{"compound": "NiBi2O4", "space_group": "No. 130", "method": "r2SCAN+rVV10", "energy of formation [eV/atom]": -1.29}
{"compound": "Lu4CaNaRbO8", "space_group": "No. 11", "method": "r2SCAN meta-GGA", "energy of formation [eV/atom]": -3.29}
{"compound": "Ni5Sb4O15", "space_group": "No. 4", "method": "HSE06 hybrid DFT", "energy of formation [eV/atom]": -1.37}
{"compound": "Ta2InBa4TlO12", "space_group": "No. 88", "method": "r2SCAN meta-GGA", "energy of formation [eV/atom]": -2.83}
{"compound": "Ni3U3Sb4", "space_group": "No. 220", "method": "r2SCAN+rVV10", "energy of formation [eV/atom]": -0.63}
{"compound": "FeMg4O5", "space_group": "No. 87", "method": "r2SCAN+U", "energy of formation [eV/atom]": -2.72}
{"compound": "IrSrO4", "space_group": "No. 60", "method": "r2SCAN meta-GGA", "energy of formation [eV/atom]": -1.65}
{"compound": "Bi3GeVMoO12", "space_group": "No. 9", "method": "r2SCAN meta-GGA", "energy of formation [eV/atom]": -1.89}
{"compound": "Ga2Nb3B4", "space_group": "No. 71", "method": "r2SCAN meta-GGA", "energy of formation [eV/atom]": -0.61}
{"compound": "Zr2Mg2Tb3Na2B8", "space_group": "No. 164", "method": "r2SCAN meta-GGA", "energy of formation [eV/atom]": -0.58}
{"compound": "SnCu8S6", "space_group": "No. 31", "system": "spin-paired calculation", "method": "r2SCAN meta-GGA", "energy of formation [eV/atom]": -0.21}
{"compound": "Au3Ti2N", "space_group": "No. 164", "method": "r2SCAN meta-GGA", "energy of formation [eV/atom]": -0.86}
{"compound": "Cs3InNb4W4O24", "space_group": "P1", "method": "r2SCAN+U", "energy of formation [eV/atom]": -2.56}
{"compound": "Sm18Si4As17", "space_group": "No. 156", "method": "r2SCAN meta-GGA", "energy of formation [eV/atom]": -1.61}
{"compound": "K4Na2LiAl3Ge2O12", "space_group": "P1", "method": "r2SCAN meta-GGA", "energy of formation [eV/atom]": -2.36}
{"compound": "SnAgLa3S7", "space_group": "No. 173", "method": "r2SCAN+rVV10", "energy of formation [eV/atom]": -1.78}
{"compound": "TcGa7Si8O28", "space_group": "No. 3", "method": "r2SCAN meta-GGA", "energy of formation [eV/atom]": -2.47}
{"compound": "PdMg4LiF12", "space_group": "No. 18", "method": "DFT (PBEsol)", "energy of formation [eV/atom]": -2.94}
{"compound": "AlMoSb11As11Te36", "space_group": "P1", "method": "r2SCAN+rVV10", "energy of formation [eV/atom]": -0.06}
{"compound": "AlIn3N4H2Cl2", "space_group": "No. 11", "method": "HSE06+D3", "energy of formation [eV/atom]": -0.60}
{"compound": "In2Cs2Sb3", "space_group": "No. 12", "method": "r2SCAN+rVV10", "energy of formation [eV/atom]": -0.38}
{"compound": "Na3TaF8", "space_group": "C2/c", "method": "r2SCAN meta-GGA", "energy of formation [eV/atom]": -3.36}
{"compound": "CdZnSi2N4", "space_group": "Pc", "method": "HSE06 hybrid DFT", "energy of formation [eV/atom]": -0.72}
{"compound": "Mo7Mg3O24", "space_group": "No. 4", "method": "r2SCAN+U", "energy of formation [eV/atom]": -2.11}